DFT results

Compound & Symmetry & Method & Remark & Energy of formation [eV/atom] & experiment \\
\hline
LaFeCN & P4/nmm & MS1 & doubtful: it includes the strain energy of another functional's geometry & -0.46 & - \\
Ta2Nb5N7 & P-6m2 & DFT (LDA) & doubtful: it includes the strain energy of another functional's geometry & -1.78 & - \\
V3TeSe & Cmcm & vdW-DF3-opt2 & doubtful: it includes the strain energy of another functional's geometry & -0.37 & - \\
L12 ZrPt3 & Pm-3m & hybrid DFT (HSE06) & doubtful: it includes the strain energy of another functional's geometry & -1.22 & ZrPt3 (P63/mmc): formation enthalpy -1.43 eV/atom (298 K) \\
Cd3HgS2Te2 & P3m1 & PET-MAD-S 1.6+D3(BJ) (machine-learned potential) & - & -0.54 & - \\
VMnFeAl & F-43m & vdW-DF2 & doubtful: it includes the strain energy of another functional's geometry & -0.26 & - \\
Pt2SeS & P4_2 & hybrid DFT (HSE06) & - & -0.51 & - \\
VNi2Al & P4/mmm & DFT (LDA) & doubtful: it includes the strain energy of another functional's geometry & -0.41 & - \\
SrRuAgP & P4/nmm & OFR2 & doubtful: it includes the strain energy of another functional's geometry & -0.64 & - \\
YbFe4Ge2 & P42/mnm & hybrid DFT (HSE06) & doubtful: it includes the strain energy of another functional's geometry & 0.07 & - \\
Cr3Rh4 & C2/m & hybrid DFT (HSE06) & - & 0.49 & - \\
Mg4Pd5Bi4 & R3m & hybrid DFT (HSE06) & - & -0.63 & - \\
CrPt2Ni & P4/mmm & hybrid DFT (HSE06) & - & -0.38 & - \\
Cu2Ni5 & C2/m & DFT (PBEsol) & - & 0.03 & - \\
Cs2Bi2O5 & P1 & hybrid DFT (HSE06) & - & -1.15 & - \\
PtTeCl2 & P-1 & rev-vdW-DF2 & - & -0.57 & - \\